Computed values

With DFT (PBEsol), we obtain for layered hexagonal (held flat) AlN with Li on 12.5% of the cation sites and Ta on 12.5% of the cation sites (stress-free, one quasi-random Al36Li6Ta6N48 cell) (remark: the same calculation in HSE06 missed its lab check) a calculated band gap (counting any defect levels) of 0.12 eV.

With r²SCAN+rVV10 with HSE06 band edges, we obtain for a K_Al center in ordered In0.75Al0.25As (P-43m, no. 215) (alloy with ordered site occupancies) (remark: a charge may not be stable) a highest stable charge state of 1 e.

Calculations on an O atom (bonded to 3 In and 1 Zn; 3.96 Å from the defect) at an O vacancy (charge +2; the missing O was bonded to 2 In, 1 Ga and 1 Zn; nearest metals In at 2.1 Å, Zn at 2.3 Å, Ga at 2.5 Å, In at 2.7 Å and In at 3.4 Å) in amorphous mixed oxide of indium, gallium and zinc in the atomic proportions 4:2:3 with DFT (r2SCAN) (remark: such values missed their lab check; a learned potential made the glass) yield a ¹⁷O NMR quadrupolar coupling parameter C_Q of -3.19 MHz and a η (EFG) of 0.17.

With HSE06 on r²SCAN geometries, we obtain for an O atom (bonded to 1 In and 2 Zn at 1.87 to 2.03 Å) in amorphous In-Zn-O with In:Zn = 1:1 (quenched structure 5, no defects) (remark: such values missed their lab check; a learned potential made the glass) a ¹⁷O NMR quadrupolar coupling parameter C_Q of 4.75 MHz.

With rev-vdW-DF2, we obtain for SiH2CH3 adsorbed on Si-terminated PtSi(011) (axes b < a < c) precovered with 17.7 Pt per nm² (simulation cell of 1.58 nm² in the surface plane) (remark: an adsorbed state may be short-lived) a Bader net charge Q_ads of 0.68 e, a work function change upon adsorption, ΔΦ of -0.33 eV and a largest harmonic frequency of the adsorbed species of 3029 cm-1.

Calculations on a (100) slab of the tetragonal P42/nmc polymorph of ZrO2 between short-circuited Ru(0001) capacitor plates (8 cation planes thick, clamped to the polar phase's lattice, pseudocubic indices, fourfold axis in the plane along the polar phase's long axis, hcp Ru strained to fit the film, abrupt single-domain model) with LDA on r²SCAN+rVV10 geometries (remark: not checked against measurements; the electrode is strained by up to 5.5%; the film's middle turned polar) yield an electric field across the film thickness (magnitude) of 1.2 MV/cm.

With RPBE//rev-vdW-DF2, we obtain for the reaction Ir(MeCp)(cod)* → Ir(MeCp)* + cod* on Ir(111) precovered with 3.7 NH per nm² (1.61 nm² cell, cod: 1,5-cyclooctadiene) (remark: the layer has a lower arrangement that the search missed; the layer rearranges into a higher form than its reference, and a lower one may exist; the search may have missed a lower arrangement of the layer; the path may rise further; only an estimate, as no saddle converged) an E_TS − E(gas-phase reactant) of 2.88 eV.

Calculations on thermal ALD of Ni on Ni(111) from Ni(EtCp)2, then H2O (doses: 10 Pa for 2 s then 100 Pa for 10 s, with 5 s purges) with a mean-field microkinetic model on optB88-vdW//rev-vdW-DF2 (worse than guessing on published processes) (remark: this model missed its lab check; the model has no sink for the precursor's carbon, so any that stays limits growth) yield an onset temperature of the ALD window in a scan from 50 to 400 °C of 350 °C.

Calculations on an O atom (of a hydroxyl; neighbours Zn at 2.04 Å (which has 4 O), In at 2.16 Å (6 O), Zn at 2.20 Å (5 O); H at 0.974 Å; 0.97 Å from the defect) at interstitial H (charge +1; as a hydroxyl; nearest metals Zn at 2.4 Å, Zn at 2.5 Å, Zn at 2.5 Å, In at 2.6 Å and Zn at 2.6 Å) in amorphous In-Zn-O with In:Zn = 1:2 (spectral broadening 1 eV, measured ZnO peak used as the energy calibration standard) with LAK with a full core hole on r²SCAN geometries (remark: not checked against measurements; a learned potential made the glass) yield an oxygen K-edge photoabsorption cross section at peak 1 of 2 of 1.82 Mb and a σ_abs at O K-edge peak 2 of 2 of 0.72 Mb.

With r²SCAN on HSE06 geometries, we obtain for N on O's site next to N on O's site in α-quartz GeO2 (P3121) (charge -1, spin 1/2, about C1 symmetry, nucleus: O with 2 Ge at 1.73 to 1.77 Å, 2.91 Å from the atom with the most spin) (remark: this charge is never the stable one) a quadrupolar coupling constant χ of oxygen-17 of -7.50 MHz and a spin density integrated over the atom's Voronoi cell of 0.017 electrons.

Calculations on a Ga vacancy near the interface of SiO2 on the polar faces of GaN (1.2 Å into the GaN from interface 2, the N face, (000-1), of GaN against SiO2, at a site bonded to 4 N) with hybrid DFT (HSE06) (remark: one site in one model; the defect moves or rebonds away from this site; includes a wider rearrangement of the stack; not converged with the cell's size; an unsure charge correction; this method missed its lab check; includes rebonding) yield a total mass-weighted displacement, 0/-3 of 24.3 amu^½ Å.

With TASK, we obtain for Au on Si's site near the interface of pseudomorphic Si0.75Ge0.25 on Si(001) (2.0 Å into the Si from interface 1, at a site bonded to 4 Si) (remark: one site in one model; one charge is only metastable) an ε(+2/+1) − E_VBM, Si0.75Ge0.25 of -0.39 eV, an ε(+1/0) − E_VBM, Si0.75Ge0.25 of -0.05 eV and an ε(-1/-2) − E_VBM, Si0.75Ge0.25 of 0.82 eV.

Calculations on an In atom (bonded to 6 O; 3.55 Å from the defect) at interstitial H (charge -1; as a hydroxyl; nearest metals Zn at 2.5 Å, Zn at 2.5 Å, Ga at 2.6 Å, Ga at 2.6 Å and Ga at 2.9 Å) in amorphous mixed oxide of indium, gallium and zinc in the atomic proportions 1:2:1 with LAK on r²SCAN geometries (remark: such values missed their lab check, which had only other elements; a learned potential made the glass; metals trap two of the electrons, and in HSE06 such forms are almost never as stable as charge +1; includes a lasting rearrangement of the glass) yield a C_Q (e²qQ/h) of ¹¹⁵In of -125 MHz.

With RPBE//rev-vdW-DF2, we obtain for the reaction Ta(NH3)Cp(CO)* → Ta(NH3)(Cp)* + CO* on N-terminated ε-TaN(10-11) (remark: the top lies below the separated reactants or products) a forward barrier E_a,fwd, referenced to the adsorbed reactant of 0.61 eV.

With r²SCAN with HSE06 band edges, we obtain for Se on As's site in InAl3As4 (P-43m) (an ordered alloy, in the growth that favours it most, with chemical potentials relative to the elements of -1.18 eV for Se and -0.5 eV for As) (remark: not checked against measurements) a ΔE_f(q = +1) with the Fermi energy at the VBM of -0.67 eV, a ΔE_f(q = -1) with the Fermi energy at the VBM of 3.67 eV and a formation energy with the Fermi level at midgap of 0.41 eV.

With RPBE//rev-vdW-DF2, we obtain for CH3O* on p-cymene-precovered Ru(0001) (0.6 cymene/nm²) (1.59 nm² cell, cymene: p-cymene) (remark: the same calculation in rev-vdW-DF2 missed its lab check on clean surfaces) an energy of formation from CH4(g), H2O(g) and H2(g) of 1.28 eV.